Computed values

lanthanum sesquioxide (La₂O₃) [P3̄m1, no. 164], fluorine substitutional on oxygen (F_O) (6-fold site), under -1% of biaxial strain in the (0001) plane, 1 in 18 | GGA-PBEsol | lattice constant a 3.866 Å | lattice constant c 6.120 Å | mean distance from the doped site to its 6 nearest neighbours 2.784 Å | change in volume per atom 0.099 %
Ti4Nb2C3N3 [Pm] | GGA-PBEsol | lattice constant a 5.281 Å | lattice constant b 3.041 Å | lattice constant c 7.477 Å | density 6.296 g/cm³ | mean distance to the nearest neighbour 2.134 Å | β of the conventional cell 90.08 °